DFT results

Crystal  Case  Theory  Remark  Result
an extra Mg atom in amorphous SiOCN with 11% H  charge 0, mean over cells  DD-PBE0 on r2SCAN geometries  not checked against measurements; the glass is a bond-switching model; a lower path may be missing  Em for migration 10 Å away from the lowest-energy site 2.32 eV
amorphous InGaZnO_x (In/Ga/Zn molar ratio 3/1/1)  O atom (bonded to 3 In; 4.00 Å from the defect) at an O vacancy with one H 3.4 Å away (charge -1; as H on metal; the missing O was bonded to 2 In, 1 Ga and 1 Zn; the metals nearest to the vacant site are In at 1.9 Å, In at 1.9 Å, In at 2.5 Å, Zn at 2.5 Å and Ga at 3.3 Å)  r2SCAN meta-GGA  not checked against measurements; a learned potential made the glass; metals trap two of the electrons, and in HSE06 such forms are almost never as stable as charge +1; without the cell's charged background, about 0.2 eV higher per unit of positive charge; with the core hole its sign may differ  initial-state O 1s core-level shift (CLS) from the mean O binding energy in the defect-free film -0.42 eV; O 1s BE shift (initial state only, same atom, defective minus pristine) -0.13 eV
α-cristobalite SiO2(101) with 2.4 OSiMe3 and 2.4 OH per nm²  etch step (*O)Si(CH3)3 + HF(g) + HF(g) → (*O)SiF(CH3)2 + CH4(g) + HF(g) (HF replacing CH3, with a second HF as the proton's relay), 1.63 nm² cell  transition-state theory on RPBE//r2SCAN+rVV10  r2SCAN+rVV10 missed its lab check on barriers; a higher saddle may lie on the way  log10(k/s⁻¹) from the adsorbed state at 25 °C -17.7; log10(k/s⁻¹) from the adsorbed state at 250 °C -4.7; log10(k/s⁻¹) from the adsorbed state at 600 °C 2.3
polar orthorhombic HfO2 (space group Pca2_1) with 6.25% of the cations replaced by La and 6.25% by Nb  (001) epitaxial film, +2% biaxial strain, alloy modeled by one Hf28La2Nb2O64 SQS  r2SCAN+rVV10  -  mean Bader charge on Nb atoms 2.87 e